DFT results

- ZrSi$_{7}$C$_{8}$ [Pm, no. 6]: TPSS hole mass (harmonic mean over directions) 1.091 m_e
- C [P43212]: HSE06@PBE calculated band gap 6.24 eV [experiment: C (diamond, Fd-3m): band gap 5.5 eV (300 K)]
- palladium diarsenide [C2/c, no. 15]: rVV10 hole mass (harmonic mean over directions) 0.182 m_e
- B$_{3}$Al$_{2}$Sb$_{5}$ [C2, no. 5]: PBE+D3(BJ) hole mass (harmonic mean over directions) 0.177 m_e